First-principles data

| compound | case | functional | shortest Ta–N distance around Ta (×2) [Å] | interatomic distance r(Ta–N) to the 3rd closest N atom [Å] | distance between Ta and its 4th closest N neighbour [Å] | minimum tantalum–gallium separation r_min [Å] |
|---|---|---|---|---|---|---|
| α-GaN | Ta_i defect, charge state +3 | GGA-PBEsol | 1.96 | 2.01 | 2.29 | 2.42 |